Calculated properties

Crystal; Symmetry; Functional; Remark; Result
ScSe3Sn; P-31m; r2SCAN+rVV10; -; "effective hole mass mh* along the direction of largest mass 1.03 m_e; energy separation between the highest and second-highest valence bands at the VBM k-point 0.95 eV; smallest separation ΔE_min to the next band for near-edge hole states 0.41 eV; magnitude of the exchange splitting of the valence band edge 0.00 eV"
Ag5F20Ta3; Cmm2; a calculation of effective masses (r2SCAN on HSE06's structure, without spin-orbit coupling); or more; effective hole mass mh* along the direction of largest mass 50 m_e
ZrNH; F-43m; DFT-r2SCAN; -; "effective hole mass mh* along the direction of largest mass 0.93 m_e; magnitude of the exchange splitting of the valence band edge 0.00 eV"
Y2Sn2O5S2; I4/mmm; r2SCAN+rVV10; or more; effective hole mass mh* along the direction of largest mass 50 m_e